DFT results

According to MACE-MPA-0 (machine-learned potential), tetragonal Ga3TlS4 [I422] (remark: doubtful: the cell and its end members may not have kept one structure) has a mixing enthalpy with respect to I4/mcm TlS and I4/mcm GaS of -116.6 meV per atom.

At the PBEsol level, tetragonal GaTl3S4 [I422] (remark: doubtful: the cell and its end members may not have kept one structure) shows a mixing enthalpy with respect to I4/mcm TlS and I4/mcm GaS of 150.7 meV per atom.